scalar-relativistic ωB97M-V gives an isolated Be⁰–As⁰ atom pair (energy: CM frame, scattering: classical, potential: repulsive part, state: lowest found) (remark: not checked against measurements) a momentum-transfer cross section at 100 eV of 1.98 Å², a momentum-transfer cross section at 300 eV of 1.03 Å², a momentum-transfer cross section at 1000 eV of 0.440 Å² and a momentum-transfer cross section at 3000 eV of 0.169 Å².
DD-r²SCAN gives a P dopant on an Al site in alpha-Al$_2$O$_3$ (R$\bar{3}$c, no. 167) (M$_{tot}$ = 1 μ_B at q = -3, M$_{tot}$ = 0 μ_B at q = -4) (remark: one charge is never the lowest (negative U); an unsure charge correction; such values missed their lab check) a PL band width W(0 K) for hole capture by the -4 state of 0.67 eV.
DFT-PBEsol predicts that the band of the umbrella of GeH3 bonded to Si (2 modes per cell) at the reacting site after the step Ge2H6(g) → GeH3* + GeH3* (at the two atoms of one dimer (bare Si and bare Si)) on (2×1) Si(001) with H termination everywhere else (A$_{cell}$ = 2.4 nm²) (remark: not checked against measurements; the product may have lower forms) has a surface-normal component of the infrared intensity per cell of 130 km/mol.
DFT-PBEsol predicts that the band of the Si-O stretch of OH bonded to Si (mixed with the motion of the slab's own bonds; one mode per cell) at the reacting site before the step O-H* + O-SiCl3* → (O)2SiCl2* + HCl (earlier: SiCl4 binds at O-H and loses Cl as HCl) on amorphous SiO2 with 4.1 OH per nm² (1.5 nm² cell) (remark: such values missed their lab check in r2SCAN+rVV10; one small patch, and a learned potential made the glass) has a harmonic normal-mode frequency of 907 cm^-1.
DFT-HSE06 predicts that tetragonal (P42/nmc) HfO2 with La on 6.25% of the cation sites, compensating vacancies on 1.56% of the O sites and uncompensated vacancies on 1.56% of the O sites (stress-free, one quasi-random Hf30La2O62 cell) (remark: not checked against measurements; the tetragonal cell is distorted, and is tetragonal only on average) has a mean high-frequency relative permittivity of 4.54.
DFT-r2SCAN gives an O atom (bonded to 4 In at 2.12 to 2.40 Å) in a-InGaZnO (In:Ga:Zn = 10:1:1) (defect-free quenched configuration #4) (remark: such values missed their lab check; a learned potential made the glass) a ¹⁷O NMR quadrupolar coupling parameter C_Q of 2.41 MHz and an EFG asymmetry parameter η of 0.61.
r²SCAN+rVV10 predicts that a Ti atom (bonded to 4 Cl, and to Rh of the surface) of intact adsorbed TiCl4 on bare Rh(111) surface (coverage = 1.01/nm2) has a smallest bond length d(Ti–Cl) of 2.39 angstrom, a longest Ti–Cl bond of 2.46 angstrom, an interatomic distance of the Ti-Rh bond (adsorbate to substrate) of 2.12 angstrom and a z coordinate relative to the highest non-hydrogen atom of the slab without adsorbate of 2.1 angstrom.
r²SCAN+rVV10 gives the reaction [C2H2N3]* + Hf(NMe2)4 → NMe2* + [C2H2N3]Hf(NMe2)3* (Hf(NMe2)4 = tetrakis(dimethylamido)hafnium) at a full inhibitor layer of 1,2,4-triazole (bound by triazole + OH* → C2H2N3* + H2O; 4.2 per nm²) on a-HfO$_2$ with an OH site density of 6.7 sites/nm² (slab cell with a surface area of 1.19 nm²) (remark: an unconfirmed saddle; one patch of a glass that a learned potential made) a d(Hf–N)_TS, shortest of 4 reacting pairs of 2.32 angstrom and a d(Hf–N)_TS, longest of 4 reacting pairs of 4.42 angstrom.
DLPNO-CCSD(T)/CBS//B3LYP-D4 plus ωB97M-V/SMD solvation gives the aqueous cleavage of the Si-Si bond of SiH2(OH)-SiH2BH3⁻ (a cluster model of boron-doped silicon) by HF2⁻ (3 additional explicit water molecules, 1 M etchant, associative mechanism) (remark: this method missed its lab check; continuum solvation is poor at so high a charge) a Gibbs free energy of the reactant complex relative to the separated reactants at 25 °C of 22.6 kJ/mol, a relative Gibbs energy of the intermediate adduct (25 °C, separated reactants taken as zero) of 56.9 kJ/mol, a Gibbs free energy of TS2 (Si–Si cleavage with 2 H transfers) relative to the separated reactants at 25 °C of 143.0 kJ/mol and a G(product complex) − G(separated reactants) at 25 °C of -100.9 kJ/mol.
RPBE on r²SCAN+rVV10 geometries gives one Pd atom adsorbed on freestanding graphene with an SW defect (remark: the same calculation in r2SCAN+rVV10 missed its lab check; the highest hop lies on one face, not in the crossing) a saddle-point energy for passing through, measured from the free-atom limit of 3.86 eV and a saddle-point energy for permeation through the sheet, relative to an adatom on the pristine sheet of 4.52 eV.
optB88-vdW//rev-vdW-DF2 predicts that a CHC adlayer on the Si-terminated PtSi(011) surface (axes b < a < c) (lateral cell area: 1.58 nm²) (remark: not checked against measurements; the surface itself rearranges; at best metastable in rev-vdW-DF2; a forced packing, past saturation) has an average formation energy per adsorbate at a coverage of 11.4 nm⁻², relative to gas-phase CH$_4$ and H$_2$ of 4.31 eV.
r²SCAN+rVV10 gives 1,2,4-triazole adsorbed on β-Si3N4(0001) with 6.0 F and 6.0 NH per nm² (undissociated, 0.67 molecules/nm²) (remark: not checked against measurements) an E$_{slab}$+ads − E$_{slab}$ − E$_{ads}$,free of -0.57 eV.
DFT-r2SCAN gives an O atom (bonded to 1 In and 3 Zn; 2.85 Å from the defect) at interstitial H (charge -1; as a hydroxyl; nearest metals Zn at 2.4 Å, Zn at 2.5 Å, Ga at 2.5 Å, Zn at 2.9 Å and Zn at 3.1 Å) in amorphous InGaZnO4 (cooled at 270 K/ps) (remark: such values missed their lab check; a learned potential made the glass; metals trap two of the electrons, and in HSE06 such forms are almost never as stable as charge +1) a ¹⁷O NMR quadrupolar coupling parameter C_Q of -0.99 MHz and an EFG asymmetry parameter η of 0.87.
DFT-r2SCAN gives rhombohedral NbLiO$_3$ (R3c, no. 161) (LiNbO$_3$-type crystal, [2$\bar{1}$$\bar{1}$3] tensile test, cell otherwise free to relax) a minimum acoustic wave modulus ρv_min² (7.5% strain in tension) of 17.8 GPa.
harmonic transition-state theory on optB88-vdW//rev-vdW-DF2 gives the reaction cyclo[C(CH2CH3)(O)CHCHCHCH]* → cyclo[C(CH2CH3)(O)CHCCHCH]* + H* on Ir(211) (remark: the same calculation in rev-vdW-DF2 missed its lab check on barriers) a lg(k$_{fwd}$/s⁻¹) at 200 °C of 3.3, a lg(k$_{fwd}$/s⁻¹) at 300 °C of 5.0, a lg(k$_{fwd}$/s⁻¹) at 400 °C of 6.2 and a log10 of the reverse reaction rate per site in s⁻¹ at unit coverages and 300 °C of 8.0.
DFT-HSE06 gives interstitial oxygen in amorphous indium gallium zinc oxide (In:Ga:Zn = 1:2:1) (at a site where it rests at charge 0 as a peroxide ion, with O bonded to Ga at 1.97 Å, Zn at 2.06 Å, and O bonded to In at 2.15 Å, In at 2.16 Å, Fermi level at the conduction band minimum, against ½O2) (remark: a learned potential made the glass; not checked against measurements, and a related check on crystals missed; one site in one model) an energy of formation for charge state 0 of 0.71 eV and an energy of formation for charge state -2 of -0.92 eV.
r²SCAN+rVV10 gives hexafluorobutadiene adsorbed on bare Cu(111) (undissociated, 1.14 molecules/nm²) (remark: this method missed its lab check) an E$_{slab}$+ads − E$_{slab}$ − E$_{ads}$,free of -0.68 eV.
transition-state theory on HSE06-D3(BJ)//r²SCAN+rVV10 predicts that the reaction Ru(tmm)(CO)3 → Ru(tmm)(CO)2* + CO (Ru(tmm)(CO)3 = tricarbonyl(trimethylenemethane)ruthenium) at a full inhibitor layer of bis(dimethylamino)dimethylsilane (bound by SiMe2(NMe2)2 + H* → SiC4H12N* + C2H7N; 3.1 per nm²), less one molecule per cell, on a-Ta$_2$O$_5$ with an OH site density of 4.7 sites/nm² (1.27 nm² periodic slab, gas held at 10 Pa) (remark: not checked against measurements; one patch of a glass that a learned potential made; other bonds change too; the slab has a lower form; with estimated vibrations) has a decadic logarithm of the rate coefficient in s⁻¹ for reaction out of the adsorbed state at 250 °C of -5.1.
transition-state theory on rev-vdW-DF2//r²SCAN+rVV10 predicts that the reaction Mo(CO)6 → Mo(CO)5* + CO* at a full inhibitor layer of 2,2,6,6-tetramethyl-3,5-heptanedione (enol) (bound by Hthd → C11H19O2* + ½ H2; 1.3 per nm²), less one molecule per cell, on pristine Mo(110) (1.54 nm² periodic slab, gas held at 10 Pa) (remark: not checked against measurements; from a constrained structure, not a true saddle; with estimated vibrations) has a log10 of the net rate per site in s⁻¹ at 150 °C, for this reaction in the absence of competing ones of 4.2, a log10 of the net rate per site in s⁻¹ at 250 °C, for this reaction in the absence of competing ones of 4.1 and a log10 of the net rate per site in s⁻¹ at 350 °C, for this reaction in the absence of competing ones of 4.0.
HSE06+rVV10 on r²SCAN+rVV10 geometries gives Ti adatom on free-standing graphene with a divacancy (remark: not checked against measurements; leaving the opening costs more) a penetration barrier through the sheet from the landing site of 1.17 eV.
scalar-relativistic r²SCAN predicts that an isolated Kr⁰–Rb⁰ atom pair (minimum-energy electronic state among those found) has a highest occupied molecular orbital energy at a separation of 0.3 Å of -3.36 eV, a highest occupied molecular orbital energy at a separation of 0.35 Å of -3.68 eV, a highest occupied molecular orbital energy at a separation of 0.4 Å of -3.28 eV, a highest occupied molecular orbital energy at a separation of 0.45 Å of -2.93 eV, a highest occupied molecular orbital energy at a separation of 0.5 Å of -2.41 eV and a highest occupied molecular orbital energy at a separation of 0.6 Å of -4.07 eV.
PBEsol at r²SCAN's lattice predicts that a defect pair of an Y dopant on a Zr site and an interstitial H atom in monoclinic ZrHfO$_4$ (Pc, no. 7) (polar orthorhombic phase, Hf and Zr in alternate (001) planes, charge -2, C1 symmetry, local vibrational mode: the highest of 3) has a harmonic vibrational frequency (96-site supercell, single k-point) of 1405 cm^-1.
RPBE//rev-vdW-DF2 gives the reaction Ru(EtCp)2* → Ru(cyclo[C(CHCH3)CHCHCHCH])(EtCp)* + H* on Ru/Si-terminated CsCl-type RuSi(110) (remark: this method puts whole depositions too far uphill) a ΔE$_{rxn}$ (species adsorbed separately) of 1.62 eV.
HSE06 on r²SCAN geometries predicts that an O atom (bonded to 1 In and 3 Ga; 3.75 Å from the defect) at interstitial H (charge -1; as H on metal; nearest metals Zn at 1.7 Å, Zn at 2.1 Å, Ga at 2.5 Å, In at 3.2 Å and Zn at 3.4 Å) in amorphous In-Ga-Zn oxide (In:Ga:Zn = 1:3:2) (remark: such values missed their lab check; a learned potential made the glass; usually not the lowest form at this charge) has a ¹⁷O NMR quadrupolar coupling parameter C_Q of 3.10 MHz.
CCSD(T)//ωB97X-D3(BJ) gives the gas-phase dissociative electron attachment e⁻ + AlHEt → AlH + C2H5⁻ (remark: not checked against measurements) a thermochemical threshold at 0 K of 1.91 eV.
PBEsol + Boltzmann transport with a constant relaxation time predicts that hexagonal PtBa (P6$_3$/mmc, no. 194) (DFT-r2SCAN optimised crystal structure) (remark: the same calculation in r2SCAN missed its lab check on Hall coefficients for a constant mean free path; a component's sign depends on the scattering that is assumed) has an ordinary Hall coefficient R$_0$ at 295 K in a weak field parallel to a (negative for electron-like carriers) of 26.7 ×10⁻¹⁰ m³/C, a low-field ordinary R$_H$ (295 K, H ∥ c) of 8.25 ×10⁻¹⁰ m³/C and a direction-averaged initial slope dρ_H/dB of the ordinary Hall resistivity at 295 K (negative if electron-like) of 20.6 ×10⁻¹⁰ m³/C.
scalar-relativistic MP2 predicts that an isolated In⁰–Xe⁰ atom pair (lowest electronic state found, unrestricted calculation) (remark: unlike r2SCAN's) has a difference between the numbers of majority- and minority-spin electrons at 0.7 Å of 1.
scalar-relativistic ωB97M-V predicts that an isolated pair of neutral N and Ba atoms (lowest electronic state found, relative to the separate atoms) (remark: not checked against measurements) has a pair interaction energy at an interatomic distance of 1.1 Å of 38.56 eV, a pair interaction energy at an interatomic distance of 1.2 Å of 21.85 eV, a pair interaction energy at an interatomic distance of 1.3 Å of 11.71 eV, a pair interaction energy at an interatomic distance of 1.4 Å of 5.638 eV, a pair interaction energy at an interatomic distance of 1.5 Å of 2.025 eV and a pair interaction energy at an interatomic distance of 1.6 Å of -0.121 eV.
r²SCAN+rVV10 gives SiCl$_4$ adsorbed on Co(0001) bearing a monolayer H overlayer in fcc hollows (undissociated, 1.19 molecules/nm²) a minimum nonbonded Cl(ads)···Co(surf) distance of 3.85 angstrom and a largest Δd(Si-Cl) on adsorption of 0.001 angstrom.
DFT-r2SCAN gives interstitial C at the metastable form of the coincidence interface of C54 TiSi2(001) with N-terminated TiN(111) (most stable interstitial site, one solute atom per 1.38 nm², matched at 7:19 surface cells, rotated by 4.2°, TiN strained by -3.1% and -3.6%, with a the shortest axis and c the longest) (remark: not checked against measurements; an idealized interface, with no sites tried inside the TiN; the clean interface may be only metastable) an energy of the segregated solute minus that of the solute at an interstitial site in bulk TiSi$_2$ of -2.23 eV.
rev-vdW-DF2 gives the reaction CH2NH* → CH2* + NH* on Si-terminated TaSi2(10-12) (remark: not checked against measurements; the surface itself rearranges) a ΔE$_{rxn}$ (species adsorbed separately) of -0.96 eV.
HSE06-D3(BJ)//r²SCAN+rVV10 predicts that the reaction H* + H* → H2(g) (recombinative desorption) at neighbouring atoms of two dimers in one row (Ge-H and Ge-H) on otherwise clean Ge(001)-2×1, with one C atom as the first atom's partner in its dimer (2.56 nm² cell) (remark: not checked against measurements) has an overall reaction energy, products separated of 0.81 eV.